Calculated properties

1. orthorhombic thorium vanadium nitride (Th<sub>2</sub>VN<sub>3</sub>) [Immm]: r²SCAN mass density 10.41 g/cm³, energy relative to competing phases -51 meV per atom, cohesive energy 6.84 eV atom⁻¹, electronic density of states at the Fermi level N(E<sub>F</sub>) 0.19 per eV per atom
2. CaCu4Au [F-43m]: r²SCAN mass density 9.18 g/cm³, energy relative to competing phases 75 meV per atom, cohesive energy 3.72 eV atom⁻¹, electronic density of states at the Fermi level N(E<sub>F</sub>) 0.44 per eV per atom
3. hexagonal titanium aluminum carbide (Ti<sub>6</sub>Al<sub>4</sub>C<sub>7</sub>) [P-6m2]: r²SCAN mass density 4.10 g/cm³, energy relative to competing phases 52 meV per atom, cohesive energy 6.32 eV atom⁻¹, electronic density of states at the Fermi level N(E<sub>F</sub>) 0.19 per eV per atom
4. cubic intermetallic Li<sub>3</sub>Mn<sub>3</sub>Sn<sub>2</sub> [Pn-3m]: r²SCAN mass density 5.10 g/cm³, energy relative to competing phases 74 meV per atom, cohesive energy 2.82 eV atom⁻¹, electronic density of states at the Fermi level N(E<sub>F</sub>) 0.33 per eV per atom
5. rhombohedral Sn<sub>2</sub>SbTe [R-3m]: rev-vdW-DF2 mass density 6.64 g/cm³, energy relative to competing phases 37 meV per atom, electronic density of states at the Fermi level N(E<sub>F</sub>) 0.64 per eV per atom
6. tetragonal indium arsenide (InAs) [P4<sub>2</sub>/mnm]: r2SCAN+rVV10 mass density 5.31 g/cm³, energy relative to competing phases 78 meV per atom, cohesive energy 3.14 eV atom⁻¹ [experimental value: InAs (F-43m): density 5.67 g/cm³, cohesive energy 3.1 eV per atom (298 K)]
7. monoclinic FeAl(BO<sub>3</sub>)<sub>2</sub> [C2]: r2SCAN+U mass density 3.73 g/cm³, energy relative to competing phases 72 meV per atom
8. rhombohedral cesium titanium vanadium oxide (CsTi<sub>2</sub>V<sub>3</sub>O<sub>12</sub>) [R-3c]: r2SCAN+U mass density 3.44 g/cm³, energy relative to competing phases -4 meV per atom
9. orthorhombic sodium aluminum germanide (NaAlGe<sub>3</sub>) [Pnma]: HSE06+D3 mass density 4.36 g/cm³, energy relative to competing phases 66 meV per atom
10. tetragonal lithium gold tantalum telluride (Li<sub>2</sub>AuTaTe<sub>4</sub>) [P-42m]: r²SCAN mass density 5.50 g/cm³, energy relative to competing phases 22 meV per atom, cohesive energy 3.57 eV atom⁻¹
11. tetragonal cobalt zinc silicide (Co<sub>3</sub>ZnSi<sub>2</sub>) [P4/mmm]: r²SCAN mass density 7.66 g/cm³, energy relative to competing phases 22 meV per atom, cohesive energy 4.48 eV atom⁻¹, electronic density of states at the Fermi level N(E<sub>F</sub>) 0.30 per eV per atom
12. orthorhombic copper tantalum oxide (Cu<sub>2</sub>Ta<sub>4</sub>O<sub>11</sub>) [Ama2]: r²SCAN mass density 8.10 g/cm³, energy relative to competing phases 61 meV per atom, cohesive energy 6.74 eV atom⁻¹
13. monoclinic K<sub>2</sub>SrSnSeS<sub>3</sub> [Cc]: r²SCAN mass density 3.34 g/cm³, energy relative to competing phases 21 meV per atom, cohesive energy 3.68 eV atom⁻¹
14. monoclinic ZnGa<sub>3</sub>Ge<sub>2</sub>Te<sub>2</sub> [C2]: r2SCAN+rVV10 mass density 5.43 g/cm³, energy relative to competing phases 102 meV per atom, cohesive energy 3.13 eV atom⁻¹, electronic density of states at the Fermi level N(E<sub>F</sub>) 0.38 per eV per atom
15. cubic intermetallic Cs<sub>6</sub>RbNaPb<sub>8</sub> [Pa-3]: r2SCAN+rVV10 mass density 5.53 g/cm³, energy relative to competing phases 19 meV per atom, cohesive energy 2.34 eV atom⁻¹
16. cubic titanium oxide (TiO<sub>2</sub>) [Fd-3m]: r²SCAN mass density 1.82 g/cm³, energy relative to competing phases 137 meV per atom, cohesive energy 6.64 eV atom⁻¹ [experimental value: TiO2 (phase not stated): cohesive energy 6.45 eV per atom (heats of formation); TiO2 (rutile, P42/mnm): density 4.245 g/cm³]
17. InTe [Fm-3m]: GGA-PBEsol mass density 6.89 g/cm³, energy relative to competing phases -25 meV per atom, electronic density of states at the Fermi level N(E<sub>F</sub>) 0.44 per eV per atom [experimental value: InTe (I4/mcm): density 6.29 g/cm³ (298 K)]
18. HgSnSe2 [P3m1]: r2SCAN+rVV10 mass density 6.98 g/cm³, energy relative to competing phases 50 meV per atom, cohesive energy 2.70 eV atom⁻¹
19. tetragonal Ti<sub>2</sub>OTe<sub>2</sub> [I4/mmm]: r2SCAN+D4 mass density 5.37 g/cm³, energy relative to competing phases -24 meV per atom
20. tetragonal Zn<sub>2</sub>SnSiAs<sub>4</sub> [I-42m]: r2SCAN+rVV10 mass density 5.22 g/cm³, cohesive energy 3.22 eV atom⁻¹
21. Cu2ZnO4 [I41/a]: r2SCAN+U mass density 6.30 g/cm³, energy relative to competing phases 71 meV per atom
22. orthorhombic bismuth rhodium oxide (Bi<sub>3</sub>Rh<sub>3</sub>O<sub>11</sub>) [Pmn2<sub>1</sub>]: r²SCAN mass density 8.67 g/cm³, energy relative to competing phases 145 meV per atom, cohesive energy 4.16 eV atom⁻¹, electronic density of states at the Fermi level N(E<sub>F</sub>) 0.23 per eV per atom
23. trigonal strontium lanthanum zinc telluride (Sr<sub>2</sub>LaZnTe<sub>2</sub>) [P-3m1]: r²SCAN mass density 4.92 g/cm³, energy relative to competing phases 231 meV per atom, cohesive energy 3.49 eV atom⁻¹, electronic density of states at the Fermi level N(E<sub>F</sub>) 0.54 per eV per atom
24. orthorhombic yttrium cobalt carbide (YCoC<sub>2</sub>) [Amm2]: r²SCAN mass density 5.98 g/cm³, energy relative to competing phases 5 meV per atom, cohesive energy 6.40 eV atom⁻¹, electronic density of states at the Fermi level N(E<sub>F</sub>) 0.35 per eV per atom
25. triclinic Ti<sub>3</sub>Po<sub>2</sub>O<sub>10</sub> [P1]: r²SCAN mass density 6.47 g/cm³, energy relative to competing phases 74 meV per atom, cohesive energy 5.48 eV atom⁻¹
26. rhombohedral beryllium gallium carbide (Be<sub>2</sub>GaC) [R-3m]: r²SCAN mass density 4.29 g/cm³, cohesive energy 4.67 eV atom⁻¹, electronic density of states at the Fermi level N(E<sub>F</sub>) 0.096 per eV per atom
27. Co2AlSi2 [P3m1]: r²SCAN mass density 5.55 g/cm³, energy relative to competing phases -23 meV per atom, cohesive energy 4.96 eV atom⁻¹, electronic density of states at the Fermi level N(E<sub>F</sub>) 0.27 per eV per atom
28. cubic Sc<sub>3</sub>Se<sub>3</sub>S [I4<sub>1</sub>32]: r²SCAN mass density 4.35 g/cm³, energy relative to competing phases 28 meV per atom, cohesive energy 5.23 eV atom⁻¹, electronic density of states at the Fermi level N(E<sub>F</sub>) 0.41 per eV per atom
29. cubic scandium zirconium nitride (Sc<sub>20</sub>Zr<sub>7</sub>N<sub>26</sub>) [Fm-3m]: r²SCAN mass density 5.06 g/cm³, energy relative to competing phases 12 meV per atom, cohesive energy 6.74 eV atom⁻¹, electronic density of states at the Fermi level N(E<sub>F</sub>) 0.26 per eV per atom
30. cubic osmium titanium silicide (Os<sub>2</sub>TiSi) [Fm-3m]: r²SCAN mass density 14.02 g/cm³, energy relative to competing phases -73 meV per atom, cohesive energy 7.10 eV atom⁻¹, electronic density of states at the Fermi level N(E<sub>F</sub>) 0.01 per eV per atom
31. tetragonal HgGa<sub>2</sub>SiAs<sub>4</sub> [I-4]: r2SCAN+rVV10 mass density 5.99 g/cm³, energy relative to competing phases 53 meV per atom, cohesive energy 3.19 eV atom⁻¹
32. Al2SbAs [P-4m2]: r2SCAN+rVV10 mass density 4.03 g/cm³, energy relative to competing phases 37 meV per atom, cohesive energy 3.72 eV atom⁻¹